* In2GaAlP4 (P1), P1 order with 58% unlike pairs: HSE06 (remark: doubtful: it includes the strain energy of another functional's geometry) relative energy taking the Cm atomic ordering with 46% unlike-species pairs as zero -10.91 meV per atom
* monoclinic ordered AlP0.375As0.625 (Cm), Cm order with 54% unlike pairs: PBE relative energy taking the Cm atomic ordering with 46% unlike-species pairs as zero -1.540 meV per atom
* InGaAl2Sb4 (P1), P1 order with 54% unlike pairs: r2SCAN+D3(BJ) (remark: doubtful: it includes the strain energy of another functional's geometry) relative energy taking the Cm atomic ordering with 46% unlike-species pairs as zero 5.418 meV per atom
* triclinic Hg4S2SeTe (P1), P1 order with 50% unlike pairs: PBEsol relative energy taking the Cm atomic ordering with 46% unlike-species pairs as zero -4.856 meV per atom